Simulation summary

formula, symmetry, theory, net spin moment [μB per atom]
CaI₃Rb, Pnma, r2SCAN+rVV10, 0.00
Bi₂Ca₈Na₂Pb₃, I4/mmm, PBE, 0.00
NaRbSe, Pnma, PBE, 0.00
Ge₃LiMn₈, Imm2, r²SCAN, 0.40